According to harmonic transition-state theory on rev-vdW-DF2, the reaction Mo(PhMe)2* + O* → Mo(cyclo[C(CH2)CHCHCHCHCH])(PhMe)* + OH* on Mo(110) (remark: this method missed its lab check on barriers) has a log10 k_fwd (s⁻¹ per site, unit coverages) at 200 °C of 0.6, a log10 k_fwd (s⁻¹ per site, unit coverages) at 300 °C of 2.7, a log10 k_fwd (s⁻¹ per site, unit coverages) at 400 °C of 4.2 and a base-10 logarithm of the per-site reverse rate constant in s⁻¹ at 300 °C and unit coverages of -18.2.